We ran r2SCAN ΔSCF on a Ga atom (neighbours O at 1.81, 1.83, 1.84 and 1.89 Å; nearest metal Zn at 3.09 Å; 2.44 Å from the defect) at interstitial H (charge +1; as a hydroxyl; nearest metals Zn at 2.2 Å, Ga at 2.4 Å, In at 2.7 Å, Ga at 2.8 Å and In at 2.9 Å) in amorphous-phase InGaZnO4 (remark: not checked against measurements; a learned potential made the glass; without the cell's charged background, about 0.2 eV higher per unit of positive charge) and found that its Ga 2p chemical shift in binding energy, referenced to the average of all Ga sites in the defect-free film is 0.24 eV.